DFT results

At the r2SCAN meta-GGA level, RbPrNb2O7 (Imma, no. 74) shows a mean Bader charge (Rb) of 0.90 e, a mean Bader charge (Pr) of 2.25 e, a mean Bader charge (Nb) of 2.84 e and a mean Bader charge (O) of -1.26 e.